Simulation summary

the gas-phase ligand exchange SnH3(CH3) + SiH4 → SnH4 + SiH3CH3
functional: transition-state theory with Eckart tunneling on ωB97M-V//ωB97X-D3(BJ)
remark: not checked against measurements
decadic logarithm of the fraction of reactive collisions in the infinite-pressure limit at 100 °C: -42.1
decadic logarithm of the fraction of reactive collisions in the infinite-pressure limit at 200 °C: -34.0
decadic logarithm of the fraction of reactive collisions in the infinite-pressure limit at 300 °C: -28.7
decadic logarithm of the fraction of reactive collisions in the infinite-pressure limit at 400 °C: -25.0

the gas-phase abstraction Si(CH3)3(N(CH3)2) + Cl → Si(CH2)(CH3)2(N(CH3)2) + HCl
functional: transition-state theory with Eckart tunneling on ωB97M-V//ωB97X-D3(BJ)
remark: overstated, as the saddle lies below the reactants
decadic logarithm of the fraction of reactive collisions in the infinite-pressure limit at 100 °C: -0.8
decadic logarithm of the fraction of reactive collisions in the infinite-pressure limit at 200 °C: -1.3
decadic logarithm of the fraction of reactive collisions in the infinite-pressure limit at 300 °C: -1.5
decadic logarithm of the fraction of reactive collisions in the infinite-pressure limit at 400 °C: -1.7

gas-phase Si2H6 activation by IrH(CO)3 through oxidative addition to yield IrH(SiH3)2(CO)3
functional: transition-state theory with Eckart tunneling on ωB97M-V//ωB97X-D3(BJ)
remark: this method missed its lab check on rates; may be far slower at low pressure
decadic logarithm of the fraction of reactive collisions in the infinite-pressure limit at 100 °C: -7.4
decadic logarithm of the fraction of reactive collisions in the infinite-pressure limit at 200 °C: -6.9
decadic logarithm of the fraction of reactive collisions in the infinite-pressure limit at 300 °C: -6.6
decadic logarithm of the fraction of reactive collisions in the infinite-pressure limit at 400 °C: -6.4

gas-phase silylation Cu(acac)2 + SiH2Cl2 → Cu(SiHCl2)(acac) + Hacac, Hacac: acetylacetone (enol), acac: acetylacetonate
functional: transition-state theory with Eckart tunneling on ωB97M-V//ωB97X-D3(BJ)
remark: not checked against measurements
decadic logarithm of the fraction of reactive collisions in the infinite-pressure limit at 100 °C: -24.5
decadic logarithm of the fraction of reactive collisions in the infinite-pressure limit at 200 °C: -20.5
decadic logarithm of the fraction of reactive collisions in the infinite-pressure limit at 300 °C: -17.9
decadic logarithm of the fraction of reactive collisions in the infinite-pressure limit at 400 °C: -16.0

AlHF2 + SiH4 → AlH2F + SiH3F (gas-phase ligand exchange)
functional: transition-state theory with Eckart tunneling on ωB97M-V//ωB97X-D3(BJ)
remark: not checked against measurements
decadic logarithm of the fraction of reactive collisions in the infinite-pressure limit at 100 °C: -11.1
decadic logarithm of the fraction of reactive collisions in the infinite-pressure limit at 200 °C: -9.6
decadic logarithm of the fraction of reactive collisions in the infinite-pressure limit at 300 °C: -8.6
decadic logarithm of the fraction of reactive collisions in the infinite-pressure limit at 400 °C: -7.8

protonolysis reaction Ta(CH3)3Cl2(g) + HBr(g) → Ta(CH3)3BrCl(g) + HCl(g)
functional: transition-state theory with Eckart tunneling on ωB97M-V//ωB97X-D3(BJ)
remark: this method missed its lab check on rates
decadic logarithm of the fraction of reactive collisions in the infinite-pressure limit at 100 °C: -12.1
decadic logarithm of the fraction of reactive collisions in the infinite-pressure limit at 200 °C: -10.4
decadic logarithm of the fraction of reactive collisions in the infinite-pressure limit at 300 °C: -9.3
decadic logarithm of the fraction of reactive collisions in the infinite-pressure limit at 400 °C: -8.4

MoI4 + BCl3 → MoClI3 + BCl2I (gas-phase ligand exchange)
functional: transition-state theory with Eckart tunneling on ωB97M-V//ωB97X-D3(BJ)
remark: not checked against measurements
decadic logarithm of the fraction of reactive collisions in the infinite-pressure limit at 100 °C: -10.0
decadic logarithm of the fraction of reactive collisions in the infinite-pressure limit at 200 °C: -8.9
decadic logarithm of the fraction of reactive collisions in the infinite-pressure limit at 300 °C: -8.2
decadic logarithm of the fraction of reactive collisions in the infinite-pressure limit at 400 °C: -7.7

the gas-phase insertion RuOF4 + SiF2 → RuO(SiF3)F3
functional: transition-state theory with Eckart tunneling on ωB97M-V//ωB97X-D3(BJ) (ωB97X-V for some structures)
remark: this method missed its lab check on rates; overstated, as the saddle lies below the reactants; may be far slower at low pressure
decadic logarithm of the fraction of reactive collisions in the infinite-pressure limit at 100 °C: -5.0
decadic logarithm of the fraction of reactive collisions in the infinite-pressure limit at 200 °C: -5.0
decadic logarithm of the fraction of reactive collisions in the infinite-pressure limit at 300 °C: -4.9
decadic logarithm of the fraction of reactive collisions in the infinite-pressure limit at 400 °C: -4.9

protonolysis reaction SiBr4(g) + HN(CH3)2(g) → SiBr3N(CH3)2(g) + HBr(g)
functional: transition-state theory with Eckart tunneling on ωB97M-V//ωB97X-D3(BJ)
remark: this method missed its lab check on rates
decadic logarithm of the fraction of reactive collisions in the infinite-pressure limit at 100 °C: -7.7
decadic logarithm of the fraction of reactive collisions in the infinite-pressure limit at 200 °C: -7.2
decadic logarithm of the fraction of reactive collisions in the infinite-pressure limit at 300 °C: -6.9
decadic logarithm of the fraction of reactive collisions in the infinite-pressure limit at 400 °C: -6.7

gas-phase CH3CH2I activation by CoCl2 through oxidative addition to yield Co(C2H5)Cl2I
functional: transition-state theory with Eckart tunneling on ωB97M-V//ωB97X-D3(BJ)
remark: this method missed its lab check on rates; needs a change of spin, so may be far slower; may be far slower at low pressure; backside and radical paths weren't searched
log10 of the per-collision reaction probability, quartet path, 100 °C, P → ∞: -18.0
log10 of the per-collision reaction probability, quartet path, 200 °C, P → ∞: -15.0
log10 of the per-collision reaction probability, quartet path, 300 °C, P → ∞: -13.1
log10 of the per-collision reaction probability, quartet path, 400 °C, P → ∞: -11.7

SiHCl(CH2CH3)2 + Zn(C2H5)2 → SiH(CH2CH3)3 + Zn(C2H5)Cl (gas-phase ligand exchange)
functional: transition-state theory with Eckart tunneling on ωB97M-V//ωB97X-D3(BJ)
remark: not checked against measurements
decadic logarithm of the fraction of reactive collisions in the infinite-pressure limit at 100 °C: -21.3
decadic logarithm of the fraction of reactive collisions in the infinite-pressure limit at 200 °C: -18.3
decadic logarithm of the fraction of reactive collisions in the infinite-pressure limit at 300 °C: -16.4
decadic logarithm of the fraction of reactive collisions in the infinite-pressure limit at 400 °C: -15.0

WO2Cl2 + SiH2I2 → WO2ClI + SiH2ClI (gas-phase ligand exchange)
functional: transition-state theory with Eckart tunneling on ωB97M-V//ωB97X-D3(BJ)
remark: not checked against measurements
decadic logarithm of the fraction of reactive collisions in the infinite-pressure limit at 100 °C: -19.4
decadic logarithm of the fraction of reactive collisions in the infinite-pressure limit at 200 °C: -16.5
decadic logarithm of the fraction of reactive collisions in the infinite-pressure limit at 300 °C: -14.7
decadic logarithm of the fraction of reactive collisions in the infinite-pressure limit at 400 °C: -13.4

gas-phase ligand exchange Pt(CH3)2(cod) + AlI3 → Pt(CH3)(cod)I + Al(CH3)I2, cod: 1,5-cyclooctadiene
functional: transition-state theory with Eckart tunneling on ωB97M-V//ωB97X-D3(BJ)
remark: not checked against measurements; part of the path wasn't followed, so the barrier may be higher; overstated, as the saddle lies below the reactants
decadic logarithm of the fraction of reactive collisions in the infinite-pressure limit at 100 °C: 0.0
decadic logarithm of the fraction of reactive collisions in the infinite-pressure limit at 200 °C: -0.1
decadic logarithm of the fraction of reactive collisions in the infinite-pressure limit at 300 °C: -0.7
decadic logarithm of the fraction of reactive collisions in the infinite-pressure limit at 400 °C: -1.5

gas-phase ligand exchange Ru(CH3)Cp(CO)2 + AlCl3 → RuCpCl(CO)2 + Al(CH3)Cl2
functional: transition-state theory with Eckart tunneling on ωB97M-V//ωB97X-D3(BJ)
remark: not checked against measurements
decadic logarithm of the fraction of reactive collisions in the infinite-pressure limit at 100 °C: -9.5
decadic logarithm of the fraction of reactive collisions in the infinite-pressure limit at 200 °C: -8.7
decadic logarithm of the fraction of reactive collisions in the infinite-pressure limit at 300 °C: -8.2
decadic logarithm of the fraction of reactive collisions in the infinite-pressure limit at 400 °C: -7.8

MoOCl3 + Zn(C2H5)2 → MoO(C2H5)Cl2 + Zn(C2H5)Cl (gas-phase ligand exchange)
functional: transition-state theory with Eckart tunneling on ωB97M-V//ωB97X-D3(BJ)
remark: not checked against measurements; a lower saddle may exist; overstated, as the saddle lies below the reactants
decadic logarithm of the fraction of reactive collisions in the infinite-pressure limit at 100 °C: -4.5
decadic logarithm of the fraction of reactive collisions in the infinite-pressure limit at 200 °C: -5.0
decadic logarithm of the fraction of reactive collisions in the infinite-pressure limit at 300 °C: -5.4
decadic logarithm of the fraction of reactive collisions in the infinite-pressure limit at 400 °C: -5.6

protonolysis reaction RuF5(g) + HCOOH(g) → Ru(HCOO)F4(g) + HF(g)
functional: transition-state theory with Eckart tunneling on ωB97M-V//ωB97X-D3(BJ)
remark: this method missed its lab check on rates; overstated, as the saddle lies below the reactants
decadic logarithm of the fraction of reactive collisions in the infinite-pressure limit at 100 °C: 0.0
decadic logarithm of the fraction of reactive collisions in the infinite-pressure limit at 200 °C: -0.1
decadic logarithm of the fraction of reactive collisions in the infinite-pressure limit at 300 °C: -0.6
decadic logarithm of the fraction of reactive collisions in the infinite-pressure limit at 400 °C: -1.2

the gas-phase protolysis CrO2Cl2 + N2H4 → CrO2(NH2NH)Cl + HCl
functional: transition-state theory with Eckart tunneling on ωB97M-V//ωB97X-D3(BJ)
remark: this method missed its lab check on rates
decadic logarithm of the fraction of reactive collisions in the infinite-pressure limit at 100 °C: -8.8
decadic logarithm of the fraction of reactive collisions in the infinite-pressure limit at 200 °C: -8.2
decadic logarithm of the fraction of reactive collisions in the infinite-pressure limit at 300 °C: -7.8
decadic logarithm of the fraction of reactive collisions in the infinite-pressure limit at 400 °C: -7.4

gas-phase reaction Rh(hfac)(CO) + H2O → RhH(hfac)(OH)(CO), hfac: hexafluoroacetylacetonate
functional: transition-state theory with Eckart tunneling on ωB97M-V//ωB97X-D3(BJ)
remark: this method missed its lab check on rates; may be far slower at low pressure
decadic logarithm of the fraction of reactive collisions in the infinite-pressure limit at 100 °C: -7.4
decadic logarithm of the fraction of reactive collisions in the infinite-pressure limit at 200 °C: -6.9
decadic logarithm of the fraction of reactive collisions in the infinite-pressure limit at 300 °C: -6.5
decadic logarithm of the fraction of reactive collisions in the infinite-pressure limit at 400 °C: -6.2

the gas-phase protolysis TaBr5 + (CH3)3CNH2 → Ta((CH3)3CNH)Br4 + HBr
functional: transition-state theory with Eckart tunneling on ωB97M-V//ωB97X-D3(BJ)
remark: this method missed its lab check on rates
decadic logarithm of the fraction of reactive collisions in the infinite-pressure limit at 100 °C: -10.5
decadic logarithm of the fraction of reactive collisions in the infinite-pressure limit at 200 °C: -9.6
decadic logarithm of the fraction of reactive collisions in the infinite-pressure limit at 300 °C: -9.0
decadic logarithm of the fraction of reactive collisions in the infinite-pressure limit at 400 °C: -8.5

protonolysis reaction Sn(CH3O)3(CH3)(g) + CH3OH(g) → Sn(CH3O)4(g) + CH4(g)
functional: transition-state theory with Eckart tunneling on ωB97M-V//ωB97X-D3(BJ)
remark: this method missed its lab check on rates
decadic logarithm of the fraction of reactive collisions in the infinite-pressure limit at 100 °C: -21.8
decadic logarithm of the fraction of reactive collisions in the infinite-pressure limit at 200 °C: -18.5
decadic logarithm of the fraction of reactive collisions in the infinite-pressure limit at 300 °C: -16.2
decadic logarithm of the fraction of reactive collisions in the infinite-pressure limit at 400 °C: -14.6

protonolysis reaction BCl2OCH3(g) + CH3OH(g) → BCl(OCH3)2(g) + HCl(g)
functional: transition-state theory with Eckart tunneling on ωB97M-V//ωB97X-D3(BJ)
remark: this method missed its lab check on rates
decadic logarithm of the fraction of reactive collisions in the infinite-pressure limit at 100 °C: -8.5
decadic logarithm of the fraction of reactive collisions in the infinite-pressure limit at 200 °C: -7.9
decadic logarithm of the fraction of reactive collisions in the infinite-pressure limit at 300 °C: -7.5
decadic logarithm of the fraction of reactive collisions in the infinite-pressure limit at 400 °C: -7.2

the gas-phase ligand exchange Co(EtCp)2 + AlH3 → CoH(EtCp) + AlH2(EtCp)
functional: transition-state theory with Eckart tunneling on ωB97M-V//ωB97X-D3(BJ)
remark: not checked against measurements; needs a change of spin, so may be far slower; another path, which needs no crossing of spins, may set the rate; overstated, as the saddle lies below the reactants
log10 of the per-collision reaction probability, quartet path, 100 °C, P → ∞: -6.7
log10 of the per-collision reaction probability, quartet path, 200 °C, P → ∞: -4.5
log10 of the per-collision reaction probability, quartet path, 300 °C, P → ∞: -3.5
log10 of the per-collision reaction probability, quartet path, 400 °C, P → ∞: -3.3

gas-phase oxygen transfer Cu(acac) + N2O → CuO(acac) + N2, acac: acetylacetonate
functional: transition-state theory with Eckart tunneling on ωB97M-V//ωB97X-D3(BJ)
remark: this method missed its lab check on rates; needs a change of spin, so may be far slower; a path in another spin may be far faster; a far lower saddle may exist
log10 of the per-collision reaction probability at 100 °C for the triplet pathway in the high-pressure limit: -22.5
log10 of the per-collision reaction probability at 200 °C for the triplet pathway in the high-pressure limit: -18.6
log10 of the per-collision reaction probability at 300 °C for the triplet pathway in the high-pressure limit: -16.1
log10 of the per-collision reaction probability at 400 °C for the triplet pathway in the high-pressure limit: -14.3

gas-phase abstraction Rh(MeCp)(chd) + NH2 → Rh(cyclo[C(CH2)CHCHCHCH])(chd) + NH3, chd: 1,3-cyclohexadiene
functional: transition-state theory with Eckart tunneling on ωB97M-V//ωB97X-D3(BJ)
remark: not checked against measurements
decadic logarithm of the fraction of reactive collisions in the infinite-pressure limit at 100 °C: -7.6
decadic logarithm of the fraction of reactive collisions in the infinite-pressure limit at 200 °C: -7.1
decadic logarithm of the fraction of reactive collisions in the infinite-pressure limit at 300 °C: -6.7
decadic logarithm of the fraction of reactive collisions in the infinite-pressure limit at 400 °C: -6.4

MoH3Cl + SiH4 → MoH4 + SiH3Cl (gas-phase ligand exchange)
functional: transition-state theory with Eckart tunneling on ωB97M-V//ωB97X-D3(BJ)
remark: not checked against measurements
decadic logarithm of the fraction of reactive collisions in the infinite-pressure limit at 100 °C: -13.4
decadic logarithm of the fraction of reactive collisions in the infinite-pressure limit at 200 °C: -11.2
decadic logarithm of the fraction of reactive collisions in the infinite-pressure limit at 300 °C: -9.8
decadic logarithm of the fraction of reactive collisions in the infinite-pressure limit at 400 °C: -8.8

gas-phase abstraction Ti(N(CH3)2)2Cl2 + H → Ti(N(CH3)2)2Cl + HCl
functional: transition-state theory with Eckart tunneling on ωB97M-V//ωB97X-D3(BJ)
remark: not checked against measurements; a lower saddle may exist
decadic logarithm of the fraction of reactive collisions in the infinite-pressure limit at 100 °C: -8.2
decadic logarithm of the fraction of reactive collisions in the infinite-pressure limit at 200 °C: -7.3
decadic logarithm of the fraction of reactive collisions in the infinite-pressure limit at 300 °C: -6.6
decadic logarithm of the fraction of reactive collisions in the infinite-pressure limit at 400 °C: -6.0

the gas-phase reaction MoH2Cp2 + SiH(OSiH3)3 → MoH(Si(OSiH3)3)Cp2 + H2, second reactant: a molecular model of a hydride; surface modeled: silica
functional: transition-state theory with Eckart tunneling on ωB97M-V//ωB97X-D3(BJ)
remark: not checked against measurements
decadic logarithm of the fraction of reactive collisions in the infinite-pressure limit at 100 °C: -30.1
decadic logarithm of the fraction of reactive collisions in the infinite-pressure limit at 200 °C: -24.9
decadic logarithm of the fraction of reactive collisions in the infinite-pressure limit at 300 °C: -21.4
decadic logarithm of the fraction of reactive collisions in the infinite-pressure limit at 400 °C: -18.9

protonolysis reaction Al(CH3)3(g) + CH3SH(g) → Al(CH3S)(CH3)2(g) + CH4(g)
functional: transition-state theory with Eckart tunneling on ωB97M-V//ωB97X-D3(BJ)
remark: this method missed its lab check on rates
decadic logarithm of the fraction of reactive collisions in the infinite-pressure limit at 100 °C: -7.8
decadic logarithm of the fraction of reactive collisions in the infinite-pressure limit at 200 °C: -7.2
decadic logarithm of the fraction of reactive collisions in the infinite-pressure limit at 300 °C: -6.8
decadic logarithm of the fraction of reactive collisions in the infinite-pressure limit at 400 °C: -6.5

protonolysis reaction Ta(CH3O)(CH3)2Cl2(g) + CH3OH(g) → Ta(CH3O)2(CH3)Cl2(g) + CH4(g)
functional: transition-state theory with Eckart tunneling on ωB97M-V//ωB97X-D3(BJ)
remark: this method missed its lab check on rates
decadic logarithm of the fraction of reactive collisions in the infinite-pressure limit at 100 °C: -8.2
decadic logarithm of the fraction of reactive collisions in the infinite-pressure limit at 200 °C: -7.8
decadic logarithm of the fraction of reactive collisions in the infinite-pressure limit at 300 °C: -7.5
decadic logarithm of the fraction of reactive collisions in the infinite-pressure limit at 400 °C: -7.3

gas-phase insertion TaH3Cp2 + SiF2 → TaH2(SiHF2)Cp2
functional: transition-state theory with Eckart tunneling on ωB97M-V//ωB97X-D3(BJ)
remark: this method missed its lab check on rates; overstated, as the saddle lies below the reactants; may be far slower at low pressure
decadic logarithm of the fraction of reactive collisions in the infinite-pressure limit at 100 °C: -4.6
decadic logarithm of the fraction of reactive collisions in the infinite-pressure limit at 200 °C: -4.9
decadic logarithm of the fraction of reactive collisions in the infinite-pressure limit at 300 °C: -5.0
decadic logarithm of the fraction of reactive collisions in the infinite-pressure limit at 400 °C: -5.1

the gas-phase protolysis Ti(N(CH3)2)3Cp + HI → Ti(N(CH3)2)2CpI + HN(CH3)2
functional: transition-state theory with Eckart tunneling on ωB97M-V//ωB97X-D3(BJ)
remark: this method missed its lab check on rates; in ωB97M-V at 300 °C it's limited by collisions, so only an upper bound; overstated, as the saddle lies below the reactants
decadic logarithm of the fraction of reactive collisions in the infinite-pressure limit at 100 °C: 0.0
decadic logarithm of the fraction of reactive collisions in the infinite-pressure limit at 200 °C: 0.0
decadic logarithm of the fraction of reactive collisions in the infinite-pressure limit at 300 °C: 0.0
decadic logarithm of the fraction of reactive collisions in the infinite-pressure limit at 400 °C: 0.0

VCl4 + SiH(CH3)3 → VHCl3 + SiCl(CH3)3 (gas-phase ligand exchange)
functional: transition-state theory with Eckart tunneling on ωB97M-V//ωB97X-D3(BJ)
remark: not checked against measurements
decadic logarithm of the fraction of reactive collisions in the infinite-pressure limit at 100 °C: -15.6
decadic logarithm of the fraction of reactive collisions in the infinite-pressure limit at 200 °C: -13.4
decadic logarithm of the fraction of reactive collisions in the infinite-pressure limit at 300 °C: -11.9
decadic logarithm of the fraction of reactive collisions in the infinite-pressure limit at 400 °C: -10.9